First-principles data

| Compound | Space group | Theory | Result |
|---|---|---|---|
| orthorhombic YFe2GeC | Cmcm, orthorhombic | r2SCAN | D(EF) 0.26 per eV per atom |
| tetragonal Zr-Ru-Ga compound Zr5Ru4Ga | P4/mmm, tetragonal | r2SCAN | imaginary part of the interband dielectric function at 3 eV 20; imaginary part of the interband dielectric function at 5 eV 13 |
| Cs2Cu2SeS | Amm2 | r2SCAN+rVV10 | E_f -0.9 eV/atom |
| Cs2PuBr2Cl4 | I4/mmm | r2SCAN+rVV10 | E_f -2.2 eV/atom |
| monoclinic Tl2HfSb2O6 | C2/m, monoclinic | r2SCAN+rVV10 | effective hole mass parallel to b 0.37 mₑ; hole effective mass at 8° from the c* axis 0.46 mₑ; hole effective mass at 8 degrees from the crystallographic a direction 3.6 mₑ |
| trigonal lead titanium tungsten oxide PbTiWO6 | P-31c, trigonal | r2SCAN | bandgap (r2SCAN, SOC not included) 2.04 eV |
| Sr5Mg4In | P4/mmm | r2SCAN | minimum Sr–In interatomic distance 3.52 Å; minimum Sr–Mg interatomic distance 3.62 Å |
| monoclinic germanium arsenide | - | r2SCAN+rVV10 | germanium 4s occupation number per atom 1.3; normalized first moment of the occupied Ge 4s projected density of states about the VBM -9.36 eV; germanium 4p occupation number per atom 2.5; arsenic 4s occupation number per atom 1.7; normalized first moment of the occupied As 4s projected density of states about the VBM -10.75 eV; arsenic 4p occupation number per atom 3.4 |
| monoclinic barium cerium sulfide Ba2Ce3S8 | C2/m, monoclinic | r2SCAN+rVV10 | average Bader volume of Ba 29.2 Å³; average Bader volume of Ce 18.7 Å³; average Bader volume of S 35.4 Å³ |
| rhombohedral cesium potassium lanthanum bromide CsK2LaBr6 | R3, rhombohedral | r2SCAN | bandgap (r2SCAN, SOC not included) 4.54 eV |
| Mo2GaC MAX phase | P63/mmc | r2SCAN | PDOS(EF) of molybdenum 4d orbitals per eV per atom of Mo 0.86; PDOS(EF) of gallium 4s orbitals per eV per atom of Ga 0.086; PDOS(EF) of gallium 4p orbitals per eV per atom of Ga 0.18; PDOS(EF) of carbon 2p orbitals per eV per atom of C 0.12 |
| orthorhombic Zr-Ni-Ir compound Zr6NiIr5 | Immm, orthorhombic | r2SCAN | zirconium 4d occupation number per atom 3.0; band center ε_4d − EF of occupied Zr states -3.30 eV; nickel 3d occupation number per atom 8.9; band center ε_3d − EF of occupied Ni states -1.97 eV; iridium 5d occupation number per atom 8.0; band center ε_5d − EF of occupied Ir states -3.54 eV |
| trigonal potassium sodium thorium chloride KNaThCl6 | P-31c, trigonal | r2SCAN+rVV10 | average Bader volume of K 21.8 Å³; average Bader volume of Na 9.1 Å³; average Bader volume of Th 20.1 Å³; average Bader volume of Cl 37.3 Å³ |
| orthorhombic zinc aluminum chromium oxide ZnAlCrO4 | Imma, orthorhombic | HSE06 | calculated minimum vertical gap between the valence and conduction bands 5.13 eV |
| triclinic C9H11O3N | P1, triclinic | r2SCAN+rVV10 shifted to the HSE06 gap | index of refraction at 589 nm along a principal axis tilted 50° from a 1.53; refractive index (589 nm, 45° from c) 1.79; refractive index n at 42° from [010] (λ = 589 nm) 1.90 |
| monoclinic yttrium magnesium nickel oxide Y2MgNiO6 | P2_1/c, monoclinic | r2SCAN+U | hole effective mass at 5° from the c* axis 1.4 mₑ; effective hole mass parallel to b 7.0 mₑ; hole effective mass at 5 degrees from the crystallographic a direction 8.8 mₑ |
| tetragonal nickel titanium tantalum oxide NiTiTaO6 | P4_2nm, tetragonal | r2SCAN+U | conduction-band effective mass parallel to the ab plane 11 mₑ; effective electron mass in the c direction 14 mₑ |
| hexagonal barium aluminum germanide BaAlGe | P-6m2, hexagonal | r2SCAN | bare intraband plasma frequency ħω_p 3.41 eV; minimum unscreened ħω_p over polarizations 2.44 eV; lowest plasmon energy 11.24 eV; interband transition threshold 0.72 eV; αs (opaque sample) 60 %; visible light transmission (VLT) through a 10 nm film 32 % |
| tetragonal barium gold gallium germanide BaAuGa2Ge | P4mm, tetragonal | r2SCAN | D(EF) 0.36 per eV per atom |
| orthorhombic cesium molybdenum fluoride CsMoF6 | Immm, orthorhombic | r2SCAN+U | net magnetization 0.1 μB per atom |
| triclinic C34H24Cl2O6 | P-1, triclinic | r2SCAN+rVV10 | effective mass of electrons 5.80 mₑ |
| orthorhombic nickel iridium silicide NiIrSi2 | Pmc2_1, orthorhombic | r2SCAN | average Bader volume of Ni 12.2 Å³; average Bader volume of Ir 19.2 Å³; average Bader volume of Si 10.6 Å³ |
| monoclinic Ag-Zn-In compound Ag6Zn2In | C2/c, monoclinic | r2SCAN | principal EFG component Vzz at the Zn site 1.13 ×10²¹ V/m²; asymmetry parameter η of the Zn EFG tensor 0.26; magnitude of CQ(Zn) 3.33 MHz; frequency of the uppermost Zn NQR line 0.987 MHz; principal EFG component Vzz at the In site 2.66 ×10²¹ V/m²; asymmetry parameter η of the In EFG tensor 0.59 |
| orthorhombic strontium lanthanum telluride SrLa2Te3 | Immm, orthorhombic | r2SCAN+rVV10 | E_f -1.9 eV/atom |
| orthorhombic LaMgON | Pmc2_1, orthorhombic | r2SCAN | effective mass of electrons 0.40 mₑ |
| CsPuSeS | R3m | r2SCAN+rVV10 | effective mass of electrons 11.00 mₑ |
| tetragonal lanthanum iron oxide LaFeO4 | I4_1/amd, tetragonal | r2SCAN+U | mean Bader charge on lanthanum atoms 2.26 e; mean Bader charge on iron atoms 1.89 e; mean Bader charge on oxygen atoms -1.04 e |
| Cs2Po | Fm-3m | r2SCAN+rVV10 | volume 62 Å3/atom |
| orthorhombic La-Pt-Sn compound La4PtSn8 | Pmm2, orthorhombic | r2SCAN | average Bader volume of La 24.2 Å³; average Bader volume of Pt 26.2 Å³; average Bader volume of Sn 31.2 Å³ |
| monoclinic La-Ac-Th-Bi compound LaAc2ThBi4 | P2/m, monoclinic | r2SCAN+rVV10 | abs. cross section per particle volume (small sphere in water, 400–700 nm) 9.6 μm²/μm³; abs. cross section per particle volume (small sphere in water, 700–1350 nm) 2.6 μm²/μm³ |
| tetragonal NbO(AsO4) | P4/n, tetragonal | r2SCAN | elastic stiffness constant C11 175 GPa; elastic stiffness constant C12 -21.5 GPa; elastic stiffness constant C13 30.1 GPa; elastic stiffness constant C33 102 GPa; elastic stiffness constant C44 46.7 GPa; elastic stiffness constant C66 52.4 GPa |
| orthorhombic Sr-Ni-Sn compound SrNi2Sn2 | Fddd, orthorhombic | r2SCAN | DOS at EF with SOC 0.61 per eV per atom |